DFT results

With r2SCAN-D4/SMD//B3LYP-D4, we obtain for the aqueous Si-O bond scission in Si(NH2)2(OH)-OSiH3, a silicon oxynitride cluster, by HF in the presence of H3PO4 (3 further explicit waters, etchant at 1 mol/L, its parts already together, associative path) (remark: this method missed its lab check; probably overstates the barrier, as another protonated group would leave first) a Gibbs free energy barrier at 25 °C (largest rise from the reactants or any preceding minimum, including off-path minima) of 60.9 kJ/mol and a log10 of the Eyring rate constant per bond (s⁻¹) at 25 °C and 1 M preassociated etchant of 2.1. Calculations on the aqueous oxidation of the Si-P bond of SiH2(OH)-PH2 (a cluster model of phosphorus-doped silicon) by H2SO5 (3 further explicit waters, etchant at 1 mol/L, its parts already together, multistep oxidation) with ωB97M-V/C-PCM//B3LYP-D4 (remark: this method missed its lab check; B3LYP-D4 and ωB97M-V disagree, so the saddle may be misplaced) yield a Gibbs free energy barrier at 25 °C (largest rise from the reactants or any preceding minimum) of 88.0 kJ/mol and a log10 of the Eyring rate constant per bond (s⁻¹) at 25 °C and 1 M preassociated etchant of -2.6. With ωB97M-V/C-PCM//B3LYP-D4, we obtain for the aqueous cleavage of the Ta-O bond of TaO(OH)2-OTaO(OH)2 (a cluster model of Ta2O5) by H2PO4⁻ (3 further explicit waters, etchant at 1 mol/L, an alternative to the lowest path found, a path on which the metal first binds the new group) (remark: this method missed its lab check; rough, as a constrained structure stands in for a saddle; the metal has fewer neighbors than in many solids, so may react far more easily than its film; the metal may hold too few waters; ωB97M-V's barriers on metals are below measured ones; forms with a further bridge, which can be much lower, were left out) a Gibbs free energy barrier at 25 °C (largest rise from the reactants or any preceding minimum) of 91.4 kJ/mol. Calculations on HF2⁻/NH4⁺ etching of the Si-H bond of Si(OH)3-H in water (3 further explicit waters, etchant at 1 mol/L, its parts already together, associative path) with ωB97M-V/SMD//B3LYP-D4 (remark: this method missed its lab check) yield a Gibbs free energy barrier at 25 °C (largest rise from the reactants or any preceding minimum) of 60.9 kJ/mol and a log10 of the Eyring rate constant per bond (s⁻¹) at 25 °C and 1 M preassociated etchant of 2.1.